Simulation summary

formula; system; theory; remark; formation energy relative to the unstrained crystal at -2% biaxial strain in the (001) plane, most stable orientation, defect charge -2, Fermi energy at the valence band edge [meV]; formation energy relative to the unstrained crystal at +2% biaxial strain in the (001) plane, most stable orientation, defect charge -2, Fermi energy at the valence band edge [meV]
diamond cubic silicon; O_i–Zn_Si pair, most stable configuration of each charge state; DFT-HSE06; "the pair may not be bound; a charge isn't stable at this strain"; -19; -560